According to r2SCAN shifted to the HSE06 gap, Li4OsO5 (space group No. 87) has a refractive index at 589 nm (across c) of 2.10 and a refractive index at 589 nm (along c) of 3.61.
At the r²SCAN level, LaGa2 (space group No. 191) shows an interband ε2 (0.5 eV) of 5.5, an interband ε2 (0.75 eV) of 8.4, an interband ε2 (1 eV) of 13, an interband ε2 (1.25 eV) of 17, an interband ε2 (1.5 eV) of 33 and an interband ε2 (2 eV) of 13.
According to r2SCAN+rVV10, Tl3MgCl5 (space group No. 140) has a mean Bader basin volume (Tl) of 29.4 Å³, a mean Bader basin volume (Mg) of 5.9 Å³ and a mean Bader basin volume (Cl) of 31.1 Å³.
According to r²SCAN, Y2CoNiGe4 (space group Amm2) has a unscreened plasma energy of free electrons of 4.51 eV, a least unscreened plasma energy over polarisations of 2.74 eV, a lowest plasmon of 16.37 eV, a sunlight absorbed by an opaque piece of 46 %, a daylight through a 10 nm film of 31 % and a width of hyperbolic range of 0.00 eV.